Calculated properties

When Th4Cm3O14 in C2/m is calculated with r²SCAN, the total magnetic moment is 0.00 μB per formula unit.